{"compound": "amorphous phase of SiO₂", "system": "one He atom, transition state at a single cell's bottleneck: centre to nearest atom of the empty glass 2.63 Å, ring composition 9 Si and 9 O, shortest guest–glass separation He···O 2.66 Å", "method": "r2SCAN+rVV10", "remark": "a learned potential made the glass", "maximum guest harmonic frequency in the frozen-host approximation [cm-1]": 240, "2nd highest harmonic frequency from the guest-only partial Hessian [cm-1]": 80}